- lone iridium adatom at an A step on Ir(111) whose edge has germanium in every second site: GGA-PBEsol (remark: the same calculation in r2SCAN+rVV10 missed its lab check on metal adatoms; the adatom is metastable, as it's lower once it enters or rearranges the surface; the added element's arrangement is assumed) ΔE_ads at the bottom of the step, from the free atom (negative for exothermic adsorption) -7.584 eV
- lone Ir adatom at a square-microfaceted A step on Rh(111): RPBE (remark: the same calculation in r2SCAN+rVV10 missed its lab check on metal adatoms; the adatom is metastable, as it's lower once it enters or rearranges the surface) ΔE_ads at the bottom of the step, from the free atom (negative for exothermic adsorption) -5.732 eV
- a single Ru adatom at a B step (with a triangular microfacet), with Ge in every third site of its edge, of Ru(0001): r²SCAN+rVV10 (remark: this method missed its lab check on metal adatoms; the adatom is metastable, as it's lower once it enters or rearranges the surface; the program warned about an electronic state; functionals disagree on its spin; the slab's magnetism may be an artefact; the added element's arrangement is assumed) ΔE_ads at the bottom of the step, from the free atom (negative for exothermic adsorption) -5.771 eV
- adsorbed Cu monomer at a type-B step (triangular microfacet) on Al(111): RPBE (remark: the same calculation in r2SCAN+rVV10 missed its lab check on metal adatoms) ΔE_ads at the bottom of the step, from the free atom (negative for exothermic adsorption) -3.107 eV
- adsorbed Al monomer at a type-B step (triangular microfacet) on Cu(111): GGA-PBEsol (remark: the same calculation in r2SCAN+rVV10 missed its lab check on metal adatoms; the adatom is metastable, as it's lower once it enters or rearranges the surface) ΔE_ads at the bottom of the step, from the free atom (negative for exothermic adsorption) -4.341 eV
- lone Cu adatom at a square-microfaceted A step on Pt(111): r²SCAN+rVV10 (remark: this method missed its lab check on metal adatoms; the slab's magnetism may be an artefact) ΔE_ads at the bottom of the step, from the free atom (negative for exothermic adsorption) -4.436 eV
- lone Au adatom at an A-type step edge on the Au(111) surface: GGA-PBEsol (remark: the same calculation in r2SCAN+rVV10 missed its lab check on metal adatoms) ΔE_ads at the bottom of the step, from the free atom (negative for exothermic adsorption) -3.525 eV
- a single Ag adatom at a close-packed step of Mo(110): GGA-PBEsol (remark: the same calculation in r2SCAN+rVV10 missed its lab check on metal adatoms) ΔE_ads at the bottom of the step, from the free atom (negative for exothermic adsorption) -3.457 eV